Computed values

gas-phase dissociative electron attachment e⁻ + SiCl2(OMe2) → SiCl2⁻ + Me2O by r²SCAN-D4//ωB97X-D3(BJ) (remark: not checked against measurements) => 0 K thermochemical limit for the reaction -0.68 eV
monoclinic O2Zr, F-H pair (F_i–H_i), charge +1, C1 symmetry, atom: the defect's H, with 1 O and 1 Zr as neighbours by r2SCAN => on-site force constant along the stiffest axis (all other atoms fixed) 44.9 eV/Å², on-site IFC (intermediate axis, other atoms fixed) 2.67 eV/Å², self-force constant along the softest principal axis with the rest of the lattice frozen 2.19 eV/Å², ΔZPE (H − D, harmonic approximation) 90 meV
reaction Mo(acac)* + H* → Mo* + Hacac* on Mo(321), Hacac: acetylacetone (enol), acac: acetylacetonate by RPBE//rev-vdW-DF2 (remark: a much lower path may exist; only an estimate, as no saddle converged) => Ea relative to separately adsorbed reactants 1.82 eV
H_i in a-Ga-Zn-O (Ga:Zn = 2:1), 168-atom supercell, sample 8 by DD-PBE0 (remark: a learned potential made the glass; the activation energy is too high, to judge by measurements) => percolation barrier for migration, referenced to the deepest site, charge +1 1.45 eV
α-cristobalite SiO2(101) with 4.9 Q³ silanols/nm², surface O atom (bonded to Si, and to Mo of the adsorbate; 0.4 Å below the adsorbate-free surface's top heavy atom) beside the adsorbed product of the step O-MoCl4* + HCOOH → O-MoCl3(O2CH)* + HCl (earlier: MoCl5 binds at O-H and loses Cl as HCl), at a coverage of 0.61/nm² by r²SCAN on r²SCAN+rVV10 geometries (remark: the product may have lower forms) => atoms-in-molecules (AIM) charge on O in the ground state -1.20 e, QTAIM charge of O in the presence of the core hole, including the hole's charge -0.77 e
the gas-phase dissociative electron attachment e⁻ + ScCl3(C2H4) → ScCl2(C2H4) + Cl⁻ by CCSD(T)//ωB97X-D3(BJ) (remark: not checked against measurements) => 0 K thermochemical limit for the reaction 1.17 eV
gas-phase reaction Si(CH3)3(NHSi(CH3)3) + SiF(OH)(OSiH3)2 → Si(CH3)3(OSiF(OSiH3)2) + Si(CH3)3(NH2), second reactant: a molecular model of a silanol beside a fluoride; surface modeled: silica by ωB97M-V//ωB97X-D3(BJ) (remark: not checked against measurements) => ΔrH(298 K) -59.7 kJ mol⁻¹, ΔGr at 1 bar and 100 °C -56.2 kJ mol⁻¹, ΔGr at 1 bar and 200 °C -55.2 kJ mol⁻¹, ΔGr at 1 bar and 300 °C -54.2 kJ mol⁻¹, ΔGr at 1 bar and 400 °C -53.2 kJ mol⁻¹
single Pt atom on free-standing monolayer 1H-WSe2 with a single W vacancy by RPBE on r²SCAN+rVV10 geometries (remark: not checked against measurements; leaving the opening costs more) => through-layer migration barrier for an atom landing on the upper face, relative to its landing site 0.12 eV, activation energy for passing through the sheet from below, starting from the landing site 0.12 eV
zinc-blende GaAs (space group F-43m), vacancy of As, charge -1, atom: Ga with 4 As at 2.44 to 2.47 Å, 4.8 Å from the defect by HSE06 ΔSCF on r²SCAN geometries (remark: such values missed their lab check, which had only other elements; one k-point can split like atoms by about 0.3 eV) => Ga 2p core-level binding energy shift from the defect-free crystal -0.32 eV
(3 NH2 + 1 NH3) per 4 top Al atoms on AlN(0001), HfCl4 adsorbed, A = 1.00 nm² per cell by transition-state theory on r²SCAN+rVV10 (remark: not checked against measurements; the polar slab has an unscreened field) => Arrhenius Ea for molecular desorption at 250 °C 1.56 eV, log10 of the prefactor of molecular desorption in s⁻¹ at 250 °C 18.8, log10 of the molecular desorption rate constant in s⁻¹ at 150 °C 0.2, log10 of the molecular desorption rate constant in s⁻¹ at 250 °C 3.8, log10 of the molecular desorption rate constant in s⁻¹ at 350 °C 6.2, log10 of the molecular desorption rate constant in s⁻¹ at 450 °C 7.9
TeZn (space group F-43m), Shockley partial with its Burgers vector at 30° to the dislocation line, b = 1/6⟨112⟩, line direction ⟨110⟩, slip plane (111), lowest-energy core found, periodic dislocation dipole, core separation 21 Å by r2SCAN (remark: not checked against measurements) => d_min(Zn-Te) at the Zn core 2.56 Å, largest Zn–Te bond distance at the Zn core 2.72 Å
diamond cubic Si (space group Fd-3m), substitutional F (F_Si), charge state +1, off-center F, free-carrier scattering neglected, defect concentration 1×10²⁰ cm⁻³ by r²SCAN + T-matrix and Boltzmann transport (remark: this method missed its lab check on dopants that give free carriers; rough, as an atom is too loosely held to be harmonic) => κ_lat at 300 K with the defects modeled as pure mass disorder 157 W m⁻¹ K⁻¹, phonon thermal conductivity at 300 K with defect-induced force-constant changes but no mass difference 44.9 W m⁻¹ K⁻¹
hexagonal GaN, Co substituting for Ga (Co_Ga) by r²SCAN with HSE06 band edges (remark: a further charge may be stable; this method missed its lab check) => maximum stable charge state 2 e, lowest stable charge state -1 e
Hf(NEt2)4 adsorbed on 4H-SiC(0001), with one OH on each top Si atom, coverage 0.56 per nm², intact by RPBE-D3//r²SCAN+rVV10 (remark: not checked against measurements; an idealized termination) => Ead (negative values indicate attraction to the surface) -0.89 eV
GaInO4Zn (space group R3m), Zr substituting for Ga (Zr_Ga), ordered approximant, net defect charge +1 e, 1×10²⁶ defects/m³, e-ph scattering omitted by PBEsol (partly with r²SCAN force constants) + T-matrix and Boltzmann transport (remark: the same calculation in r2SCAN missed its lab check on dopants that give free carriers; the defect's scattering is probably a little low; the real, disordered material conducts heat much less well) => mode-averaged phonon-defect scattering rate at ν = 0.5 THz 0.0058 ns⁻¹, mode-averaged phonon-defect scattering rate at ν = 1 THz 0.096 ns⁻¹, mode-averaged phonon-defect scattering rate at ν = 1.5 THz 0.55 ns⁻¹, mode-averaged phonon-defect scattering rate at ν = 2 THz 2.3 ns⁻¹, mode-averaged phonon-defect scattering rate at ν = 3 THz 29 ns⁻¹, mode-averaged phonon-defect scattering rate at ν = 4 THz 41 ns⁻¹
F-doped silicon oxide (SiOF) with 7 at.% F (amorphous Si36F8O68 model), reaction Si-O + HCl → Si-Cl + H-O of one molecule with one Si-O bond, at one 1.59 Å bond picked as typical, with the attacked Si bonded to 1 F and 3 O, and the leaving O to 2 Si at an angle of 153° to the bond by transition-state theory on r²SCAN+rVV10 (remark: not checked against measurements; the glass is a bond-switching model; rough, as the saddle's unstable mode wasn't resolved; the attacked bond doesn't fully break; no tunnelling or back reaction) => log10 of the attempt frequency in s⁻¹ at 25 °C, including the zero-point energy factor 11.0, log₁₀ of the elementary-step rate constant in s⁻¹ once the molecule has reached the bond, at 400 °C -3.6, lg r at 400 °C (reaction frequency r per bond in s⁻¹, gas uptake equilibrated at 1 bar) -8.3, log10 of the attempt frequency in s⁻¹ at 400 °C, including the zero-point energy factor 11.4, log₁₀ of the elementary-step rate constant in s⁻¹ once the molecule has reached the bond, at 900 °C 2.9, lg r at 900 °C (reaction frequency r per bond in s⁻¹, gas uptake equilibrated at 1 bar) -2.5
gas-phase reaction AlH2(hfac) → AlH(hfac) + H, hfac: hexafluoroacetylacetonate by CCSD(T)//PBE0-D3(BJ) (remark: not checked against measurements) => ΔrH(298 K) 265.9 kJ mol⁻¹
gas-phase reaction SeMe(NH2) → SeMe + NH2 by a collision-limit estimate on CCSD(T)//PBE0-D3(BJ) (remark: not checked against measurements) => maximum possible log10 k∞ at 200 °C, k∞ in s⁻¹ -8.4, maximum possible log10 k∞ at 300 °C, k∞ in s⁻¹ -3.9, maximum possible log10 k∞ at 400 °C, k∞ in s⁻¹ -0.7
Ti(C6H6)2 adsorbed on the Si-terminated TiSi(210) surface (b < c < a) by detailed balance with unit sticking on r²SCAN+rVV10//rev-vdW-DF2 (remark: the same calculation in rev-vdW-DF2 missed its lab check on binding energies) => log10 k_des(200 °C) in s⁻¹ 5.7, log10 k_des(300 °C) in s⁻¹ 7.5, log10 k_des(400 °C) in s⁻¹ 8.8
single gas-phase pair of neutral Mn and Te atoms, lowest state found, E(AB) − E(A) − E(B) by scalar-relativistic MP2 (remark: not checked against measurements) => interaction energy at a separation of 1.3 Å 45.39 eV, interaction energy at a separation of 1.5 Å 19.64 eV, interaction energy at a separation of 1.6 Å 12.28 eV, interaction energy at a separation of 1.8 Å 3.758 eV, interaction energy at a separation of 2 Å -0.011 eV, interaction energy at a separation of 2.2 Å -1.434 eV
atomic Co adsorbed on Co/Si-terminated CoSi(100) precovered with 9.4 SiCl per nm², in-plane cell area 1.17 nm² by r²SCAN+rVV10//rev-vdW-DF2 (remark: the same calculation in rev-vdW-DF2 missed its lab check on clean surfaces; the slab's lower magnetic state isn't used) => E_f vs. bulk Co -0.47 eV
hydroxylated (-111) surface of monoclinic HfO2 with 2.3 terminal and 2.3 bridging OH groups per nm², C atom (bonded to O and 2 C, and to O of the surface) of intact adsorbed acetone, at a coverage of 0.76/nm² by PBEsol ΔSCF on r²SCAN+rVV10 geometries (remark: not checked against measurements; a bond of the surface opens) => core-level C 1s binding-energy shift (relative to C bonded to O and 2 C in gaseous acetone) -0.55 eV
Pca2_1 Hf0.5Zr0.5O2 (011) slab in vacuum (6 cation layers), c as the polar axis, Hf layers alternating with Zr layers, 37 Å² surface cell with 3 H2O added to each side and 1 H⁺ removed from the positive side and placed on the negative side by LDA on r²SCAN+rVV10 geometries (remark: not checked against measurements; some molecules are loosely bound and turn easily; sensitive to the arrangement of H) => vacuum level on the side the polarization points toward minus that on the opposite side -0.37 eV
Cu (space group Fm-3m), suspended (111)-oriented film, 0.62 nm in thickness,, 3 atomic layers thick, top surface covered by an ordered chlorine overlayer at 9 atoms nm⁻², T = 300 K, current ∥ [10-1] by PBEsol on rescaled r²SCAN geometries (remark: not checked against measurements; the adsorbed atoms are so close that they probably repel and overlap) => width-normalized ballistic conductance 7.05 G₀/nm, Sharvin conductance per unit area 0.885 ×10¹⁵ S/m², Sharvin conductance per unit area relative to the bulk value 0.748, CRTA conductivity divided by the bulk value at identical τ 0.529, G_bal/G_bal,clean along the same crystal direction 0.671
bare TiN(100) surface, (benzene)(1,3-cyclohexadiene)ruthenium adsorbed on a full inhibitor layer of acetylacetone (enol) (bound by Hacac → C5H7O2* + ½ H2; 3.4 per nm²), less one molecule per cell,, A = 1.78 nm² per cell by optB88-vdW//r²SCAN+rVV10 (remark: not checked against measurements; its electronic state is in doubt) => non-dissociative adsorption energy (negative if bound) -0.75 eV
reaction MoF6* + SiH3* → MoF5* + SiH3F* on Si-terminated hexagonal MoSi2(10-11) by harmonic transition-state theory on r²SCAN+rVV10//rev-vdW-DF2 (remark: the same calculation in rev-vdW-DF2 missed its lab check on barriers; the surface itself rearranges; only an estimate, as no saddle converged; further bonds break past the saddle) => log10 of the forward rate coefficient in s⁻¹ per surface site at 200 °C, for unit coverages of the reactants -12.9, log10 of the forward rate coefficient in s⁻¹ per surface site at 300 °C, for unit coverages of the reactants -8.5, log10 of the forward rate coefficient in s⁻¹ per surface site at 400 °C, for unit coverages of the reactants -5.4, log10 of the reverse rate coefficient in s⁻¹ per surface site at 300 °C, for unit coverages of the reacting species -9.0
single gas-phase pair of neutral Tc and Sb atoms, collision: head-on, energy: CM frame, electronic state: lowest found by scalar-relativistic ωB97M-V (remark: not checked against measurements) => closest-approach distance at 1 eV 1.993 Å, closest-approach distance at 3 eV 1.901 Å, closest-approach distance at 10 eV 1.728 Å, closest-approach distance at 30 eV 1.509 Å, closest-approach distance at 100 eV 1.222 Å, closest-approach distance at 300 eV 0.957 Å
bare (111)-oriented rhodium surface, surface Rh atom (bonded to H and 9 Rh; level with the adsorbate-free surface's top heavy atom; one of 4 alike) beside reacted SiH3 (split into SiH (on Rh) and 2 × H (on Rh)), at a coverage of 1.01/nm² by RPBE ΔSCF on r²SCAN+rVV10 geometries (remark: its lab check passed, but had no case like this; other products may be lower) => EB(Rh 3d5/2) (EF = 0, calibrated to one experimental line) 306.81 eV, XPS chemical shift of Rh 3d5/2 from the substrate component -0.41 eV
fluorine-on-oxygen substitutional defect in amorphous indium-gallium-zinc oxide (In:Ga:Zn molar ratio of 4:1:1), parent site O, CN = 4: Zn (1.96 Å), In (2.09, 2.14, 2.20 Å) by HSE06 (relaxed in HSE06) (remark: a learned potential made the glass; not checked against measurements; one site in one model) => charge-state transition level (+/−) under the CBM -1.36 eV
gaseous TiOF, name: fluorooxotitanium by B2GP-PLYP-D3(BJ)//ωB97X-D3(BJ) (remark: not checked against measurements) => vertical IP 8.12 eV, adiabatic IP 7.60 eV, EA (vertical) 1.24 eV
C vacancy near the interface of SiO2 on the (0001) and (000-1) faces of 4H-SiC, 3.1 Å from interface 2 toward the 4H-SiC bulk, C face (000-1) of 4H-SiC in contact with SiO2, Si-coordinated site, CN = 4 by HSE06 (remark: one site in one model; the carrier is trapped on other atoms nearby; this method missed its lab check; includes rebonding) => optical charge-transition level from charge +1 to 0, relative to the 4H-SiC VBM 2.49 eV, lattice relaxation energy following the vertical +1 → 0 transition 0.95 eV, optical charge-transition level from charge 0 to +1, relative to the 4H-SiC VBM 0.65 eV, lattice relaxation energy following the vertical 0 → +1 transition 0.88 eV, 1D configuration coordinate offset ΔQ, charge states +1/0 7.0 amu^½ Å
CoCl* + H* → Co* + HCl* on CoAl(110) (mixed Al/Co termination) by harmonic transition-state theory on r²SCAN+rVV10//rev-vdW-DF2 (remark: the same calculation in rev-vdW-DF2 missed its lab check on barriers; the energy of spin polarization is rev-vdW-DF2's; the program warned about an electronic state; may be too high, as its change with spin is borrowed; no saddle was found on the path; the slab's lower magnetic state isn't used) => log10 of the forward rate coefficient in s⁻¹ per surface site at 200 °C, for unit coverages of the reactants -10.2, log10 of the forward rate coefficient in s⁻¹ per surface site at 300 °C, for unit coverages of the reactants -5.9, log10 of the forward rate coefficient in s⁻¹ per surface site at 400 °C, for unit coverages of the reactants -2.8